compound & method & remark & result \\
\hline
bcc Cs(110)/hexagonal LaBr$_{3}$(10$\bar{1}$0) & r²SCAN+rVV10 & this method failed a lab check: work of separation & work of separation 0.421 J/m² \\
F-43m SiC(110) on F-43m AlSb(110) & r²SCAN+rVV10 & - & work of separation 2.00 J/m²; shortest distance across 1.99 Å; interface dipole 0.714 eV \\
Fm-3m Mg2Si(110) on Fm-3m Xe(110), fit 3 & r²SCAN+rVV10 & - & work of separation 0.165 J/m²; shortest distance across 3.56 Å; interface dipole 0.919 eV \\
cubic Ca(100)/tetragonal Ca$_{3}$BN$_{3}$(110) & r²SCAN+rVV10 & this method failed a lab check: work of separation & work of separation 0.815 J/m² \\
Im-3m Li(110) on P63/mmc Tl(0001) & r²SCAN+rVV10 & - & work of separation 1.15 J/m²; shortest distance across 2.73 Å; contact potential -0.456 eV \\
trigonal CaI$_{2}$(0001)/cubic Mg$_{2}$Si(111) & r²SCAN+rVV10 & - & work of separation 0.240 J/m²; shortest distance across 3.18 Å; interface dipole -0.392 eV \\
cubic KBr(100)/cubic SiC$_{2}$N$_{4}$(100) & r²SCAN+rVV10 & - & work of separation 0.593 J/m²; shortest distance across 2.34 Å; interface dipole -2.49 eV \\
face-centered cubic Rh(100)/cubic TiN(100) & r²SCAN+rVV10 & - & work of separation 3.00 J/m²; shortest distance across 2.13 Å; contact potential 2.38 eV \\
NaCl-type GdSb(100)/cubic MgPd(100), lattice match 3 & r²SCAN+rVV10 & - & work of separation 2.22 J/m²; shortest distance across 2.60 Å; contact potential -0.466 eV \\
P42/nmc Nb4O5(100) on Fm-3m Au(110) & r²SCAN+rVV10 & - & work of separation 2.92 J/m²; shortest distance across 2.62 Å; contact potential -0.864 eV \\
hexagonal Ti(0001)/hexagonal WC(10$\bar{1}$1), lattice match 3 & r²SCAN+rVV10 & - & work of separation 5.46 J/m²; shortest distance across 2.18 Å; contact potential 0.503 eV \\
Fm-3m Ag(110) on R-3m LaSb5O12(10-14) & r²SCAN+rVV10 & this method failed a lab check: work of separation & work of separation 0.993 J/m² \\
cubic HfRu(100)/hexagonal CaTa$_{4}$O$_{11}$(10$\bar{1}$2) & r²SCAN+rVV10 & this method failed a lab check: work of separation & work of separation 2.87 J/m² \\
tetragonal SrAu$_{2}$O$_{4}$(112)/TiO$_{2}$(110) [P4$_{2}$/mnm] & r²SCAN+rVV10 & - & work of separation 1.59 J/m²; shortest distance across 1.67 Å; interface dipole 0.831 eV \\
cubic RuAl(110)/bixbyite Gd$_{2}$O$_{3}$(110) & r²SCAN+rVV10 & this method failed a lab check: work of separation & work of separation 1.43 J/m² \\
Fm-3m Au(110) on Ia-3 AgSbF6(110) & r²SCAN+rVV10 & this method failed a lab check: work of separation & work of separation 0.681 J/m² \\
Im-3m Fe(110) on F-43m CdS(110) & r²SCAN+rVV10 & this method failed a lab check: work of separation & work of separation 2.02 J/m² \\
trigonal CaZn$_{2}$As$_{2}$(0001)/rhombohedral CaGa$_{2}$As$_{2}$(20$\bar{2}$5) & r²SCAN+rVV10 & - & work of separation 0.746 J/m²; shortest distance across 2.50 Å \\
tetragonal CsAuCl$_{3}$(001)/tetragonal Cu$_{2}$WS$_{4}$(001) & r²SCAN+rVV10 & - & work of separation 0.186 J/m²; shortest distance across 3.61 Å; interface dipole -0.174 eV \\
R-3m NaHoS2(10-14) on I222 Ag2BaSnSe4(100), fit 2 & r²SCAN+rVV10 & - & work of separation 0.369 J/m²; shortest distance across 2.93 Å; interface dipole -0.496 eV \\
tetragonal Sn(101)/cubic TiN(100) & r²SCAN+rVV10 & - & work of separation 0.951 J/m²; shortest distance across 2.46 Å; contact potential 1.22 eV \\
α-Bi$_{2}$Ti$_{4}$O$_{11}$(201)/α-CaF$_{2}$(111) & r²SCAN+rVV10 & - & work of separation 0.818 J/m²; shortest distance across 1.96 Å; interface dipole 0.845 eV \\
bct In(110)/tetragonal Mn$_{2}$Au(001), lattice match 2 & r²SCAN+rVV10 & - & work of separation 2.36 J/m²; shortest distance across 2.93 Å; contact potential -0.662 eV \\
I4/mmm Nd2O2Te(102) on Pm-3m SrTiO3(100) & r²SCAN+rVV10 & - & work of separation 1.77 J/m²; shortest distance across 1.87 Å; interface dipole -0.804 eV \\